Q: What does r²SCAN+rVV10 give for A15 Cr₃Ge?
A: The DOS within ~0.4 eV of EF is 0.709 states/eV per atom.

Q: What does BEEF-vdW give for a free-standing 2D crystal of MnTe₂S₆ (C2/m, No. 12) (2L)?
A: The calculated energy gap is 0.20 eV.

Task: estimate the HISS result for a (101̄0)-oriented surface of SrMgSe₂ (R3̄m, No. 166) (9.5 Å thin film) (remark: doubtful: it includes the strain energy of another functional's geometry).
Answer: surface energy per unit area 0.75 J/m2

Task: estimate the GGA-PBEsol result for a (001)-oriented surface of Ta₃Al₂C (P4₁32, No. 213) (8.8 Å thin film).
Answer: WF 4.14 eV

Task: estimate the r²SCAN+rVV10 result for Ca₂CrNbO₆ (P2₁/c, No. 14) (remark: not the ground state; doubtful).
Answer: directional harmonic mean hole mass ⟨1/mh*⟩⁻¹ 3.886 m_e

Q: What does MACE-MPA-0 (machine-learned potential) give for Br substituting for Cl (2-fold site) in CsSrCl3 (P4/mbm) (1 in 18)?
A: The energy of substitution is 0.41 eV.

Q: What does GGA-PBEsol give for a (112̄0)-oriented surface of Cd₂HgSe₂Te (P3m1, No. 156) (8.8 Å thin film)?
A: The electron affinity is 4.30 eV.

Q: What does WC give for a (101̄1)-oriented surface of Y₂C electride (9.1 Å thin film)?
A: The DOS within ~0.2 eV of EF is 1.109 states/eV per atom.

Q: What does PET-OMat-S (machine-learned potential) give for a (100)-oriented surface of CaMg₂Cu₄ (I4/mmm, No. 139) (13.1 Å thin film)?
A: The surface energy per unit area is 1.11 J/m2.

Task: estimate the PET-OMAD-S (machine-learned potential) result for IrPtSi (F4̄3m, No. 216) (remark: without LO-TO splitting).
Answer: maximum zone-center phonon frequency (no LO-TO splitting) 368 1/cm

Q: What does HSE give for a phosphorus-on-germanium substitution (PGe) (site 2 of 6) in Ge₆Si₅C (Pm, No. 6) (substitution level 1/12)?
A: The DOS within ~0.4 eV of EF is 0.106 states/eV per atom.

Task: estimate the DFT-LDA result for Pb₆Se₃STe₂ (C2, No. 5).
Answer: calculated energy gap 0.23 eV

Task: estimate the PBEsol+SOC result for NpSbSe (P4/nmm, No. 129).
Answer: DOS within ~0.4 eV of EF 1.743 states/eV per atom, largest local magnetic moment (spin contribution) 3.352 μ_B and highest atom-resolved orbital moment mL in absolute value 3.205 μ_B

Q: What does HSE give for Bi substituting for Sb in Ba3NiSb2O9 (P-3m1) (1 in 4)?
A: The calculated maximum gap around the Fermi energy is 1.626 eV, the calculated E_LUMO − E_HOMO is 1.626 eV, the total spin moment per cell is 2 μ_B and the largest local magnetic moment (spin contribution) is 1.776 μ_B.

Task: estimate the DFT-LDA result for Na₂TiF₆ (P3̄1m, No. 162).
Answer: G_VRH 26.98 GPa, E_Hill 70.77 GPa, single-crystal elastic constant C11 87.12 GPa, single-crystal elastic constant C12 42.63 GPa, single-crystal elastic constant C13 52.86 GPa and single-crystal elastic constant C33 95.94 GPa

Q: What does GGA-PBEsol give for FeCo₃B₂ (Fmm2, No. 42)?
A: The V/N is 8.5 Å^3/atom.